{"compound": "BPSG with an atomic ratio B:P:Si = 3:2:14 (modeled as Si28B6P4O75)", "system": "reaction P=O + H2 → P(H)-OH of one molecule with one P=O bond, r(P=O) = 1.45 Å, one bond chosen for a low product energy, attacked PO_4, double-bonded OP_1", "method": "rev-vdW-DF2 on r²SCAN+rVV10 geometries", "remark": "barely checked against measurements; the glass is a bond-switching model; other bonds change too; probably about 0.2 eV too low, to judge by coupled cluster on molecules", "transition state energy ETS (referenced to the free gas and pristine glass) [eV]": 2.05, "activation energy Ea from the lowest-energy pre-reaction state at the bond [eV]": 1.64}
{"compound": "vitreous GeSe", "system": "reaction Ge-Ge + H2O → Ge-OH + H-Ge of one molecule with one Ge-Ge bond, a 2.59-Å bond chosen so that both the transition state and the product are low in energy, with 2 Se and 1 Ge on the attacked Ge and 3 Se and 1 Ge on the leaving Ge at 107°, 116° and 122° to the bond", "method": "rev-vdW-DF2 on r²SCAN+rVV10 geometries", "remark": "barely checked against measurements; a learned potential made the glass; probably about 0.2 eV too low, to judge by coupled cluster on molecules; the highest of 2 saddles", "transition state energy ETS (referenced to the free gas and pristine glass) [eV]": 0.34, "activation energy Ea from the lowest-energy pre-reaction state at the bond [eV]": 0.30}
{"compound": "amorphous Si3N4 with 4.3 NH2 and 4.3 NH per nm²", "system": "etch step (*N)SiF3 + HCl(g) → *NH + SiClF3(g) (HCl breaking the last Si-N back bond; once the site has reacted with 2 HF), at the Si that starts bonded to F at 1.57, F at 1.58, F at 1.59 and N at 1.68 Å, whose 1.68 Å bond breaks, 1.16 nm² cell", "method": "RPBE//r²SCAN+rVV10", "remark": "r2SCAN+rVV10 missed its lab check on barriers; a higher saddle may lie on the way; its edge-sharing tetrahedra may be unusually reactive; one patch of a glass that a learned potential made; one site of one small amorphous model; the reference surface relaxed to a lower form; the surface is metastable, as it has a lower form", "barrier height relative to the separated reactants [eV]": 2.74, "reverse barrier from the adsorbed products [eV]": 2.95}
{"compound": "amorphous Hf2Si2O5N2", "system": "reaction Hf-N + HCl → Hf-Cl + H-N of one molecule with one Hf-N bond, lowest found in a search over such bonds", "method": "r²SCAN on r²SCAN+rVV10 geometries", "remark": "barely checked against measurements; a learned potential made the glass; probably about 0.2 eV too low, to judge by coupled cluster on molecules; the search is unsure in glasses with a metal; the molecule may have easier ways to react; the attacked bond doesn't fully break", "transition state energy ETS (referenced to the free gas and pristine glass) [eV]": 1.05}